First-principles data

crystal	symmetry	system	theory	remark	result	measured
FeNiB2	Pmn21, #31	(100) surface, 9.2 Å film	BLYP	doubtful	DOS within ~0.2 eV of EF 0.401 states/eV per atom	-
W2MoGe2Si4	C2/m	-	DFT (PBEsol)	-	DOS within ~0.2 eV of EF 0.119 states/eV per atom	-
TiPtSiGe	Pmn21, #31	-	DFT (r2SCAN)	-	DOS within ~0.2 eV of EF 0.374 states/eV per atom	-
NbMoS4	Cm	sheet, 2 layers	optB88-vdW	-	DOS within ~0.2 eV of EF 0.505 states/eV per atom	-
L10 NiFe	P4/mmm	-	DFT (PBE)	-	DOS within ~0.2 eV of EF 0.632 states/eV per atom; avg. Fermi velocity vF 4.527 10⁵ m/s; spin polarisation of the electronic states near the Fermi level -46.93 %; largest on-site spin moment 2.652 μB	Fe0.5Ni0.5 (alloy, Fm-3m): ordered moment = 2.54 μB (single crystal, for Fe, 300 K, disordered, neutron scattering)
SrNi2Ge2	I4/mmm, #139	(101) surface, 11.5 Å film	DFT (PBE)	-	DOS within ~0.2 eV of EF 0.710 states/eV per atom	-
Ca2N	R-3m, #166	(11-20) surface, 9.0 Å film	DFT (PBE)	-	DOS within ~0.2 eV of EF 0.360 states/eV per atom	-
orthorhombic TaNi3	-	(100) surface, 4.2 Å film	DFT (PBE)	doubtful	DOS within ~0.2 eV of EF 0.756 states/eV per atom	-
TiSi2-type TiGe2	-	-	DFT (r2SCAN)	-	DOS within ~0.2 eV of EF 0.326 states/eV per atom	-
YVAl6	I4mm, #107	(100) surface, 10.0 Å film	DFT-LDA	-	DOS within ~0.2 eV of EF 0.541 states/eV per atom	-
AlBP2	C2/m, #12	(100) surface, 5.9 Å film	DFT (PBE)	-	DOS within ~0.2 eV of EF 0.164 states/eV per atom	-
MoC	-	(11-20) film, about 7 Å thick, with P for the outermost C	DFT (r2SCAN)	-	DOS within ~0.2 eV of EF 0.531 states/eV per atom	-
Fe2CoNi	Cmcm	(001) surface, 4.1 Å film	DFT (PBEsol)	-	DOS within ~0.2 eV of EF 0.935 states/eV per atom; spin polarisation of the electronic states near the Fermi level -57.92 %; largest on-site spin moment 2.908 μB	-
NiCuAl2	P4/mmm, #123	(110) surface, 4.1 Å film	PW91	doubtful	DOS within ~0.2 eV of EF 0.365 states/eV per atom	-
Pd	Fm-3m	(111) surface, 9.0 Å film	DFT (PBE)	-	DOS within ~0.2 eV of EF 2.357 states/eV per atom	-
TiTa2N3	I4/mmm, #139	-	DFT (PBEsol)	-	DOS within ~0.2 eV of EF 0.426 states/eV per atom	-